With HSE06 hybrid DFT, we obtain for CsScBr4 (space group P-1) a calculated band gap Eg of 4.48 eV.

With r2SCAN meta-GGA, we obtain for Mg7NaK6H8F13 (space group #8) a cell volume per atom of 12.4 Å³/atom.

Calculations on In8GeO8 (space group #225) (wavelength: 633, thickness: 10) with DFT (PBEsol) yield an a* − b* of 39.

Calculations on SnCd2GeO6 (space group #146) with HSE06 hybrid DFT yield a net magnetic moment μ of 0.00 μB per atom.

With r2SCAN+U, we obtain for Mn2AgLaSr3O9 (space group #143) (remark: without scattering by spins) a lattice thermal conductivity along the a axis at 300 K from the Boltzmann transport equation with r2SCAN+U of 1.70 W/(m·K), a lattice contribution to the thermal conductivity along b at 300 K (Peierls–Boltzmann equation, r2SCAN with a Hubbard U correction) of 1.70 W/(m·K), a lattice thermal conductivity along the c axis at 300 K (BTE, r2SCAN+U) of 2.46 W/(m·K), a lattice thermal conductivity along the most conductive direction at 300 K (BTE, r2SCAN+U) of 2.46 W/(m·K) and an average lattice thermal conductivity of the isotopically pure crystal at 300 K (BTE, r2SCAN+U) of 1.96 W/(m·K).

Calculations on platinum telluride (Pt2Te) (space group #194) with r2SCAN meta-GGA yield a crystal density of 14.65 g cm⁻³, a signed distance to the hull of all other phases (positive above) of 65 meV per atom, an atomization energy per atom of 4.73 eV per atom and a DOS at the Fermi level of 0.50 per eV per atom.

With HSE06 hybrid DFT, we obtain for Sn4WO11 (space group P-1) a calculated band gap Eg of 3.48 eV.

With r2SCAN meta-GGA, we obtain for gadolinium lutetium oxide (GdLu3O6) (space group #73) (remark: the magnetic order is undecided) a net magnetic moment μ of 0.70 μB per atom.

Calculations on Lu2SrH4O2 (space group #164) with r2SCAN meta-GGA yield a shear elastic modulus of 47 GPa and a Young's modulus (Y) of 118 GPa.

Calculations on SnB2F8 (space group #126) with HSE06+D3 yield a calculated smallest valence-to-conduction band separation at the same k-point of 7.14 eV, a crystal density of 2.90 g cm⁻³ and a signed distance to the hull of all other phases (positive above) of -23 meV per atom.

Calculations on CdCu2GeTe4 (space group #121) with r2SCAN+rVV10 yield a κL along a at 300 K (BTE, r2SCAN) of 5.54 W/(m·K), a lattice thermal conductivity along the b axis at 300 K (BTE, r2SCAN) of 5.54 W/(m·K), a lattice thermal conductivity along the c axis at 300 K (BTE, r2SCAN) of 4.33 W/(m·K), a phonon mean free path at 50% cumulative lattice thermal conductivity at 300 K (BTE, r2SCAN) of 100.5 nm, an isotopically pure average lattice thermal conductivity at 300 K (r2SCAN, BTE) of 5.21 W/(m·K) and a four-phonon scattering fraction for heat-carrying modes at 300 K from the Boltzmann transport equation with r2SCAN of 18.0 %.

With r2SCAN+rVV10, we obtain for the (001) surface plane of ordered InAs0.5P0.5 (space group #115) a surface energy σ of 0.97 J m⁻².

Calculations on magnesium tantalum oxide (MgTa7O12) (space group #146) with PBEsol, from the Fermi surface yield an average plasma frequency of 0.86 eV.

Calculations on barium aluminum tin telluride (Ba2Al6SnTe12) (space group #85) with HSE06 hybrid DFT yield a calculated electronic band gap Eg with SOC included of 1.54 eV.

With r2SCAN+rVV10, we obtain for the (123) surface plane of beryllium tungsten oxide (BeWO4) (space group #82) a surface energy σ of 0.59 J m⁻².

With r2SCAN meta-GGA, we obtain for Re2CrNiPbBa3O12 (space group #160) a crystal density of 8.44 g cm⁻³, a signed distance to the hull of all other phases (positive above) of 40 meV per atom, an atomization energy per atom of 5.52 eV per atom and a DOS at the Fermi level of 0.43 per eV per atom.